Calculated properties

compound, system, theory, remark, result
α-cristobalite SiO2(101) with 4.9 single silanols per nm², "C atom (in a molecule with no bond to the surface; bonded to 3 H and Si; one of 6 alike) of intact adsorbed SiMe3(NHSiMe3), coverage 0.61 per nm²", HSE06 ΔSCF on r2SCAN+rVV10 geometries, "its lab check passed, but had no case like this", "core-level C 1s binding energy (from the vacuum level of the adsorbate-free surface, calibrated to one measured line) 289.45 eV"
clean (100) surface of germanium with p(2×2) ordering of buckled dimers, "C atom (in C9H24HfN3; bonded to 3 H and N; one of 3 alike) of the adsorbed product of the step Hf(NEtMe)4 → Hf(NEtMe)3* + NEtMe*, adsorbed at an areal density of 0.78/nm²", PBEsol ΔSCF on r2SCAN+rVV10 geometries, "its lab check passed, but had no case like this; the product may have lower forms", "core-level C 1s binding energy (from the vacuum level of the adsorbate-free surface, calibrated to one measured line) 290.42 eV"
pristine surface of amorphous InGaZnO4, "C atom (bonded to 2 O, and to O of the surface) of intact adsorbed CO2, adsorbed at an areal density of 0.86/nm²", r2SCAN ΔSCF on r2SCAN+rVV10 geometries, "its lab check passed, but had no case like this; one small patch, and a learned potential made the glass; a bond of the surface opens; less sure, as electrons probably drifted into a level that the hole pulls down", "core-level C 1s binding energy (from the vacuum level of the adsorbate-free surface, calibrated to one measured line) 295.65 eV"
"Ir(111)-(2×2)-O (θ = 1/4, fcc sites)", "C atom (bonded to H, O and 2 C) of intact adsorbed AlMe2(OiPr), adsorbed at an areal density of 0.98/nm²", RPBE ΔSCF on r2SCAN+rVV10 geometries, "its lab check passed, but had no case like this; at best metastable, as a reacted form is lower", "core-level C 1s binding energy (from the Fermi level, calibrated to one measured line) 285.25 eV"
clean Ru(0001), "C atom (in C14H16Ru; bonded to H, 2 C and Ru, and to Ru of the surface) of reacted Ru(EtCp)2 (split into C14H16Ru (on Ru) and 2 × H (on Ru)), adsorbed at an areal density of 0.99/nm²", RPBE ΔSCF on r2SCAN+rVV10 geometries, "its lab check passed, but had no case like this; other products may be lower", "core-level C 1s binding energy (from the Fermi level, calibrated to one measured line) 284.47 eV"
clean Co(0001), "C atom (in C2H5S; bonded to 2 H, C and S) of the adsorbed product of the step EtSH → SEt* + H* (EtSH dissociates at a bond to H), adsorbed at an areal density of 1.19/nm²", PBEsol ΔSCF on r2SCAN+rVV10 geometries, "its lab check passed, but had no case like this; the product may have lower forms", "core-level C 1s binding energy (from the Fermi level, calibrated to one measured line) 284.82 eV"
hydroxylated anatase TiO2(001) surface (4.7 terminal OH/nm²), "C atom (bonded to 2 H, C and S) of intact adsorbed EtSH, adsorbed at an areal density of 0.78/nm²", PBEsol ΔSCF on r2SCAN+rVV10 geometries, "its lab check passed, but had no case like this; the real surface's full reconstruction is left out", "core-level C 1s binding energy (from the vacuum level of the adsorbate-free surface, calibrated to one measured line) 290.85 eV"
bare m-HfO2(-111) surface, "C atom (bonded to 2 H and 2 C; one of 2 alike) of intact adsorbed Ru(EtCp)2, adsorbed at an areal density of 0.76/nm²", PBEsol ΔSCF on r2SCAN+rVV10 geometries, "its lab check passed, but had no case like this", "core-level C 1s binding energy (from the vacuum level of the adsorbate-free surface, calibrated to one measured line) 290.41 eV"
amorphous Si3N4 surface with 4.3 NH2 and 4.3 NH groups per nm², "C atom (in C4H8O; bonded to H, O and C, and to N of the surface) of reacted butanal (inserted into a surface Si-N bond), adsorbed at an areal density of 0.86/nm²", r2SCAN ΔSCF on r2SCAN+rVV10 geometries, "its lab check passed, but had no case like this; one small patch, and a learned potential made the glass; the surface is metastable, as it has a lower form; other products may be lower", "core-level C 1s binding energy (from the vacuum level of the adsorbate-free surface, calibrated to one measured line) 290.94 eV"
bare Mo(110), "C atom (in C4H4S; bonded to H, C and S, and to Mo of the surface) of reacted thiophene (rearranged), coverage 0.89 per nm²", PBEsol ΔSCF on r2SCAN+rVV10 geometries, "its lab check passed, but had no case like this; other products may be lower", "core-level C 1s binding energy (from the Fermi level, calibrated to one measured line) 284.14 eV"
gaseous trifluoromethane (CHF3), "C atom (bonded to H and 3 F), free molecule", HSE06 ΔSCF on r2SCAN+rVV10 geometries, -, "core-level C 1s binding energy (from the vacuum level, calibrated to one measured line) 299.25 eV; core-level C 1s binding-energy shift (relative to C bonded to 4 H in gaseous CH4) 8.41 eV"
gaseous bis(1-dimethylamino-2-methyl-2-propoxo)tin (Sn(dmamp)2), "C atom (bonded to 2 H, N and C; one of 2 alike), free molecule", HSE06 ΔSCF on r2SCAN+rVV10 geometries, -, "core-level C 1s binding energy (from the vacuum level, calibrated to one measured line) 290.75 eV; core-level C 1s binding-energy shift (relative to C bonded to 4 H in gaseous CH4) -0.09 eV"